Calculated properties

amorphous Si₃N₄ substrate covered with NH₂ at 4.3 per nm² and NH at 4.3 per nm², etch step (*N)2(*NH)Si(NH2) + HF(g) + NH3(g) → (*N)(*NH)SiF(NH2) + *NH + NH3(g) (HF breaking the Si-N back bond (to *N), with NH3 as the proton's relay), scission of the 1.81 Å bond at the Si with starting Si-N bonds of 1.71, 1.71, 1.81 and 1.85 Å, in-plane cell area 1.16 nm² by RPBE//r2SCAN+rVV10 (remark: not checked against measurements; a proton is already shared or passed in the adsorbed state; one patch of a glass that a learned potential made; one site of one small amorphous model; the surface is metastable, as it has a lower form) -> co-adsorption energy of the two reactant molecules (negative if bound) -0.92 eV